DFT results

r²SCAN+rVV10 predicts that CuGa3P2S2 (P-4m2) has an average volume per atom of 19.2 Å3/atom.